| Crystal | System | Method | Remark | Number of free carriers per dopant in the host's bands |
|---|---|---|---|---|
| F-43m phase of AlSb with O-for-Sb substitution at 6.25% of the Sb positions (doping level 1.1×10²¹ cm⁻³) | supercell with periodic neutral dopants, lattice constants from r2SCAN+rVV10 for the undoped host, 3m site, no spin-orbit | HSE06 on r²SCAN geometries | not checked against measurements; one dopant per cell can't show mixed charge states | 0.00 |
| F-43m phase of AlAs with Ge-for-Al substitution at 6.25% of the Al positions (doping level 1.4×10²¹ cm⁻³) | non-SOC calculation, ordered array of neutral impurities, host at its undoped r2SCAN lattice constants | TASK on r²SCAN geometries | not checked against measurements; one dopant per cell can't show mixed charge states | 0.00 |